First-principles data

compound; space group; system; method; remark; defect formation energy [eV]
CdHgSTe; Pm; neutral Cd vacancy (next to 2 S and 2 Te), 24-atom cell, from the pure elements; rev-vdW-DF2; doubtful: it includes the strain energy of another functional's geometry; 2.11
tetragonal CaCu₂Zn₂; I4/mmm, #139; neutral Ca vacancy defect (VCa), pure-element reservoirs, 25-atom supercell; r2SCAN meta-GGA; -; 3.23
rhombohedral Ba₃Cu₃Si₂; R-3m, #166; neutral interstitial H (Hᵢ), pure-element reservoirs, 32-atom supercell; BEEF-vdW; doubtful: it includes the strain energy of another functional's geometry; 0.36
Sr2Zn2Sb2O; P63/mmc; neutral Sr-on-Zn antisite, 42-atom cell, from the pure elements; r2SCAN+D3(BJ); -; 0.52
monoclinic TiAl₆; C2/m, #12; neutral Al vacancy defect (VAl) (next to 10 Al and 2 Ti), Ti-rich limit, 56-atom supercell; r2SCAN meta-GGA; -; 1.26
Ge11C; C2; neutral Ge interstitial, 24-atom cell, Ge-rich; DFT (PBEsol); -; 1.19
HfPtAl; P-62c; neutral Hf vacancy, 36-atom cell, from the pure elements; MACE-MPA-0 (machine-learned potential); -; 3.07
rhombohedral Co₃Ga₃Ge; R-3m, #166; neutral Ga-on-Co antisite defect (GaCo), pure-element reservoirs, 28-atom supercell; SevenNet-0 (machine-learned potential); -; 1.94